{"compound": "Mo₂Cr", "space_group": "P-3m1", "system": "(0001)-oriented surface, film thickness 10.6 Å", "method": "DFT (LDA)", "density of states within about 0.2 eV of the Fermi energy [states/eV per atom]": 0.777}
{"compound": "In₈Al₂As₈BiSb", "space_group": "Pm", "method": "DFT-PBEsol", "theoretical bandgap [eV]": 0.00}
{"compound": "TiNbRu₆", "space_group": "P4/mmm", "system": "neutral titanium antisite on the ruthenium site (next to 8 Ru and 4 Ti), 32-atom simulation cell, with respect to the elemental phases", "method": "DFT-r2SCAN", "E_form [eV]": -0.75}
{"compound": "caesium calcium iodide (CsCaI₃)", "space_group": "Cmcm", "system": "tellurium-for-iodine substitution (5-fold site), 1 out of 18", "method": "r²SCAN+D3(BJ)", "remark": "doubtful: it includes the strain energy of another functional's geometry", "substitution energy E_sub [eV]": 2.44}
{"compound": "Ag2Al", "space_group": "C2/c", "system": "(001) surface, 9.2 Å film", "method": "DFT-HSE06", "theoretical bandgap [eV]": 0.00}
{"compound": "lead(II) telluride (PbTe)", "space_group": "P6₃/mmc", "system": "(11-20)-oriented surface, film thickness 9.0 Å", "method": "DFT-PBEsol", "specific surface energy [J/m^2]": 0.32}
{"compound": "Au4Si", "space_group": "C2221", "method": "DFT-HSE06", "remark": "doubtful: it includes the strain energy of another functional's geometry", "heat of formation [eV atom⁻¹]": -0.01}
{"compound": "Y₂CuSe", "space_group": "Cmcm", "system": "(100)-oriented surface, film thickness 7.7 Å", "method": "DFT-r2SCAN", "specific surface energy [J/m^2]": 1.27}